Compound	Symmetry	Method	Result
KLiMn2F6	R3	r2SCAN+U	calculated least direct gap 4.22 eV
KCu2(SeO4)2(OH)2	C2/m	r2SCAN meta-GGA	electron density of states mass 9.9 m_e; effective density of conduction states at 300 K 7.8e+20 per cm³; distance to the next conduction band of its spin 0.40 eV; hole mass 6.3 m_e; hole density of states mass 10 m_e; effective density of valence states at 300 K 8.3e+20 per cm³
Y3PtGa3Sn2	P-62m	r2SCAN meta-GGA	states at the Fermi level per eV per atom of its element (Y 4d) 0.60; states at the Fermi level per eV per atom of its element (Pt 5d) 0.39; states at the Fermi level per eV per atom of its element (Ga 4s) 0.096; states at the Fermi level per eV per atom of its element (Ga 4p) 0.22; states at the Fermi level per eV per atom of its element (Sn 5s) 0.037; states at the Fermi level per eV per atom of its element (Sn 5p) 0.18
umangite (Cu3Se2)	-	r2SCAN meta-GGA	mean Bader basin volume (Cu) 13.1 Å³; mean Bader basin volume (Se) 23.7 Å³
ReNClF5	P2_1/m	r2SCAN+rVV10	calculated least direct gap with spin-orbit coupling 2.05 eV
Fe3(SO4)2(OH)5·2H2O	P1	r2SCAN+U+rVV10	effective density of valence states at 300 K 2.9e+20 per cm³; distance to the next valence band of its spin 0.06 eV
DyIrGe	Pnma	r2SCAN meta-GGA	volume 18.5 Å³ per atom
RbC10	Im-3	r2SCAN meta-GGA	electron effective mass 2.00 electron masses